First-principles data

Calculations on InB₃P₂Sb₂(11-20) surface (space group R3m) (7.4 Å film) with PET-OMat-S (machine-learned potential) yield a surface energy of 0.6 J/m².
With r²SCAN, we obtain for AgPdAl₂(1 1 0) surface (space group Fm-3m) (6.6 Å film) (remark: doubtful: it includes the strain energy of another functional's geometry) a surface energy of 1.1 J/m².
With PBE, we obtain for Al₃PAs₂(11-20) surface (space group P3m1) (6.0 Å film) a surface energy of 0.8 J/m².
With SevenNet-0 (machine-learned potential), we obtain for the (001) surface of TiO2-II (space group Pbcn) (9.9 Å film) a surface energy of 0.9 J/m². As measured, TiO2 (rutile, P42/mnm) has a mean surface energy of 2.2 J/m² (surface enthalpy).
Calculations on RuPt₄(0 0 1) surface (space group Immm) (6.9 Å film) with PET-OMat-S (machine-learned potential) yield a surface energy of 1.8 J/m².
Calculations on the (100) surface of BaSrRuO4 (space group I4mm) (5.8 Å film) with PBEsol yield a surface energy of 1.1 J/m².
Calculations on MgInAl₂Si₂(1 0 0) surface (space group Pmn2₁) (4.0 Å film) with LDA yield a surface energy of 0.9 J/m².
With r²SCAN, we obtain for CuAl2-type Zr₂Fe(1 0 1) surface (4.2 Å film) a surface energy of 1.8 J/m².
With SCAN, we obtain for HfZrO₄(0 1 0) surface (space group Pc) (15.1 Å film) (remark: doubtful: it includes the strain energy of another functional's geometry) a surface energy of 2.1 J/m².
Calculations on FeCoNi(1 1 0) surface (space group I4mm) (5.2 Å film) with MEAM (force field) yield a surface energy of 2.1 J/m².
Calculations on alpha-Fe(0 0 1) surface (7.0 Å film) with PET-OMat-S (machine-learned potential) yield a surface energy of 2.7 J/m². Measurements on Fe (δ, Im-3m) find a mean surface energy of 2.08 J/m² (solid at melting point).
Calculations on the (100) surface of ZrTa2 (space group I4/mmm) (8.4 Å film) with PBEsol yield a surface energy of 2.3 J/m².
With PBEsol, we obtain for TaNb₃Mo₂(11-20) surface (space group P-3m1) (9.1 Å film) a surface energy of 2.7 J/m².
Calculations on YScAlN₃(11-20) surface (space group P3m1) (6.4 Å film) with PBE (remark: doubtful: it includes the strain energy of another functional's geometry) yield a surface energy of 2.0 J/m².
Calculations on zinc blende TaC(1 1 0) surface (13.6 Å film) with PET-OMAD-S (machine-learned potential) yield a surface energy of 2.5 J/m². Experiment gives TaC (phase not stated) a mean surface energy of 1.29 J/m² (1373 K).
Calculations on CaC2-type LuC₂(1 0 0) surface (7.0 Å film) with SevenNet-0 (machine-learned potential) yield a surface energy of 0.9 J/m².